Within HISS, the (11-20) surface of InGaF6 (space group R-3) (5.2 Å film) is found to have an electron affinity of 5.06 eV.
The point defect Ta<sub>Ca</sub> (8-fold site) in monoclinic Ca<sub>3</sub>Ir<sub>2</sub>Si<sub>4</sub> (space group C2/m) (1/9 substitution) was studied in HSE06, where its density of states within about 0.4 eV of the Fermi level equals 0.316 states/eV per atom.
Within rev-vdW-DF2+SOC, the (100) surface of CrAs2 (space group C2/m) (3.8 Å film) is found to have a net magnetic moment of 0.64 μB/atom.
Within WC, the neutral point defect Rb<sub>i</sub> in triclinic Rb<sub>4</sub>CuSi<sub>2</sub>O<sub>7</sub> (space group P-1) (supercell of 28 atoms) is found to have a computed widest gap near the Fermi level of 1.575 eV and a computed gap between filled and empty levels of 0.192 eV.
Within PBEsol, the (11-20) surface of BaCdOS (space group P63mc) (4.2 Å film) is found to have a computed band gap of 2.43 eV.
Within r2SCAN, a (110)-oriented monoclinic ordered PbSn<sub>2</sub>S<sub>1.5</sub>Se<sub>1.5</sub> surface (space group P2/m) (10.8 Å thick film) is found to have a surface energy of 0.26 J/m2.
a (010)-oriented monoclinic Ca<sub>4</sub>PBr<sub>5</sub> surface (space group C2/m) (6.2 Å thick film) was studied in LDA, where its electron affinity equals 3.29 eV.
The (110) surface of Sc5Ru4Rh (space group P4/mmm) (9.0 Å film) was studied in HISS, where its density of states within about 0.2 eV of the Fermi level equals 0.481 states/eV per atom.